Computed values

optB88-vdW//rev-vdW-DF2 gives the reaction Ni(tmeda)Cl* + AlH(CH3)2Cl* → Ni(tmeda)(CH3)Cl* + AlH(CH3)Cl* on Al-terminated Ni2Al3(10-11) (tmeda: tetramethylethylenediamine) (remark: the same calculation in rev-vdW-DF2 missed its lab check; the barrier may be far too high, as the path may not begin at the reactant's lowest pose) a barrier height from the separately adsorbed reactants of 1.91 eV. optB88-vdW//rev-vdW-DF2 gives the reaction Rh(C2H4)2(acac)* + O* → Rh(C2H4)2* + CH3C(O)2CHC(CH3)O* on Rh(100) (acac: acetylacetonate) (remark: the same calculation in rev-vdW-DF2 missed its lab check; only an estimate, as no saddle converged) a barrier height from the separately adsorbed reactants of 1.76 eV. rev-vdW-DF2 predicts that the reaction Ti(N(CH3)2)2Cl2* + SiI3* → Ti(N(CH3)2)2Cl* + SiClI3* on Si-terminated C49-TiSi2(021) (axes a < c < b) (remark: this method missed its lab check; the surface itself rearranges; an adsorbate has partly split; further bonds break past the saddle; the top lies below the separated reactants or products) has a barrier height from the separately adsorbed reactants of 1.02 eV. RPBE//rev-vdW-DF2 predicts that the reaction H2O* + O* → 2 OH* on Ru(10-15) precovered with 8.9 O per nm² (1.35 nm² cell) (remark: the layer rearranges into a higher form than its reference, and a lower one may exist; the search may have missed a lower arrangement of the layer) has a barrier height from the separately adsorbed reactants of 0.47 eV, a reverse activation barrier from the separately adsorbed products of 0.68 eV and an E_TS(covered) − E_TS(clean), both relative to the gas phase of 1.19 eV. optB88-vdW//rev-vdW-DF2 predicts that the reaction MoF5* + SiH3* → MoF4* + SiH3F* on Mo/Si-terminated tetragonal MoSi2(110) (remark: the same calculation in rev-vdW-DF2 missed its lab check; a lower path, on which other bonds change too, may exist) has a barrier height from the separately adsorbed reactants of 0.72 eV. r²SCAN+rVV10//rev-vdW-DF2 gives cyclo[C(CH3)CH(O)CHCHCH]* + O* → cyclo[C(CH3)CH(O)CHCCH]* + OH* on Ir(100) (remark: the same calculation in rev-vdW-DF2 missed its lab check; the barrier may be too low, as DFT didn't follow the whole path) a barrier height from the separately adsorbed reactants of 1.34 eV. r²SCAN+rVV10//rev-vdW-DF2 gives the reaction ZrCpCl3* + H* → ZrCpCl2* + HCl* on Si-terminated ZrSi2(021) (axes c < a < b) (remark: the same calculation in rev-vdW-DF2 missed its lab check; the barrier may be too low, as DFT didn't follow the whole path) a barrier height from the separately adsorbed reactants of 2.03 eV. rev-vdW-DF2 gives Br abstraction from ZrBr4* by adsorbed Al(CH3CH(CH2)CH3)2, giving Al(CH3CH(CH2)CH3)2Br* and ZrBr3*, on D023-structured ZrAl3(110) with Al termination (remark: this method missed its lab check; further bonds break past the saddle) a barrier height from the separately adsorbed reactants of 0.75 eV. r²SCAN+rVV10//rev-vdW-DF2 gives the reaction IrCl(CO)3* + Si* → Ir(CO)3* + SiCl* on Si-terminated IrSi(011) (axes b < a < c) precovered with 7.6 Si per nm² (1.57 nm² cell) (remark: the same calculation in rev-vdW-DF2 missed its lab check on clean surfaces' barriers; an adsorbed state may be short-lived; it may split as it lands; the path may rise further; only an estimate, as no saddle converged) a barrier height from the separately adsorbed reactants of 1.01 eV. optB88-vdW//rev-vdW-DF2 predicts that the reaction Si3H8* + Cl* → SiH3SiH2SiH2* + HCl* on Si-terminated HfSi(210) (axes b < c < a) (remark: the same calculation in rev-vdW-DF2 missed its lab check; an adsorbate has partly split; a reactant or product has no intact minimum) has a barrier height from the separately adsorbed reactants of 1.96 eV. rev-vdW-DF2 gives the reaction Pt(CH3)3(Cp)* + H* → Pt(CH3)2(Cp)* + CH4* on Pt(111) (remark: this method missed its lab check) a barrier height from the separately adsorbed reactants of 1.29 eV. r²SCAN+rVV10//rev-vdW-DF2 gives TiCl4* + SiH3* -> TiCl3* + SiH3Cl* on Si/Ti-terminated Ti5Si3 (0001) (remark: the same calculation in rev-vdW-DF2 missed its lab check; run without spin, with rev-vdW-DF2's change with spin added; the program warned about an electronic state; a much lower path may exist; only an estimate, as no saddle converged; further bonds break past the saddle) a barrier height from the separately adsorbed reactants of 3.31 eV. r²SCAN+rVV10//rev-vdW-DF2 gives the step MoCl5* + B* → MoCl4* + BCl* on Mo(321) with a preadsorbed B coverage of 16.2 nm⁻² (1.11 nm² of surface per periodic cell) (remark: the same calculation in rev-vdW-DF2 missed its lab check on clean surfaces' barriers; it may split as it lands; the search may have missed a lower arrangement of the layer) a barrier height from the separately adsorbed reactants of 0.70 eV. optB88-vdW//rev-vdW-DF2 predicts that the reaction RhH(PF3)2* + H* → Rh(PF3)2* + H2* on Al/Rh-terminated RhAl(110) (remark: the same calculation in rev-vdW-DF2 missed its lab check; only an estimate, as no saddle converged) has a barrier height from the separately adsorbed reactants of 0.31 eV. optB88-vdW//rev-vdW-DF2 gives the elementary step AlCl2(ads) + CuI(ads) → AlCl2I(ads) + Cu(ads) on η2-CuAl(001) (Al/Cu termination, axes b < c < a) (remark: the same calculation in rev-vdW-DF2 missed its lab check; the saddle is only one stage's, and another may be higher; DFT didn't follow the whole path) a barrier height from the separately adsorbed reactants of 0.37 eV. optB88-vdW//rev-vdW-DF2 gives the reaction ScI3* + SiH3* → ScI2* + SiH3I* on Sc/Si-terminated ScSi(010) (axes c < a < b) (remark: the same calculation in rev-vdW-DF2 missed its lab check; the barrier may be too low, as DFT didn't follow the whole path; the path's real top is probably higher; only an estimate, as no saddle converged; the top lies below the separated reactants or products) a barrier height from the separately adsorbed reactants of 1.13 eV.